Computed values

SCAN predicts that TiSi (titanium monosilicide) [Cmmm] (+2% biaxial strain in the (001) plane, other dimensions held) has a density of states within about 0.2 eV of the Fermi level of 0.568 states/eV per atom, an energy relative to the unstrained cell of 9.308 meV/atom and a mean in-plane stress, positive in tension of 5.091 GPa.